DFT results

r2SCAN run on AlMn2Si2 (C2/m) finished: density = 4.91 g/cm3, decomposition energy (negative if stable) = 159 meV per atom, cohesive energy of the solid = 4.04 eV per atom, density of states at the Fermi level = 0.44 per eV per atom